First-principles data

[DFT (r2SCAN)] Li2Sn(OH)6 [P21/c], (010) surface, ending in H over half a plane of Li2O4H2, H, O and Sn, from the bulk band edges: electron affinity = 1.86 eV
[DFT (r2SCAN)] trigonal F2K3NaO6P2 [P-3m1], (10-10) face, a half layer of KNa termination above 2 O, from the bulk band edges: electron affinity = -0.53 eV
[DFT (r2SCAN)] ferroelectric Al2BaO4, (10-11) face, 3 O termination above Al, from the bulk band edges: electron affinity = 1.31 eV
[hybrid DFT (HSE06)] trigonal CaP2Zn2 [P-3m1], (10-11) face, Zn termination above P, from the bulk band edges: electron affinity = 2.61 eV
[hybrid DFT (HSE06)] Ge, (1 1 1) face, Ge termination above Ge, from the bulk band edges: electron affinity = 4.10 eV [observed: electron affinity = 4.13 eV (single crystal, (111) face, photoelectric threshold minus gap)]
[hybrid DFT (HSE06)] tetragonal HgO2Rb2 [I4/mmm], (1 0 1) face, Rb termination above O, from the bulk band edges: electron affinity = 0.47 eV
[hybrid DFT (HSE06)] orthorhombic Ag2F7GaNi [Imma], (0 1 1) face, Ag (out of AgNi2Ga) termination above 3 F, from the bulk band edges: electron affinity = 3.91 eV
[hybrid DFT (HSE06)] BaTe [Pm-3m], (110) surface, ending in BaTe over BaTe, from the bulk band edges: electron affinity = 2.63 eV [observed: BaTe (cubic, Fm-3m): electron affinity = 1.43 eV (298 K)]